DFT results

AlBN$_2$ in R3m, no. 160, +2% biaxial strain in the (0001) plane; PBEsol; volume per atom 8.5 Å³/atom
MoTe$_2$, isolated sheet, +1.2% biaxial strain in its plane; PBEsol; softest optical mode frequency at q = 0 (negative if unstable) 117.3 cm⁻¹
Rb4PtPdC4 in P-3m1, +1.5% biaxial strain in the (0001) plane; PET-MAD-S 1.6 (machine-learned potential); volume per atom 26.7 Å³/atom
HfTi$_2$V$_2$N$_5$ in R3m, no. 160; SevenNet-l3i5 (machine-learned potential); volume per atom 9.7 Å³/atom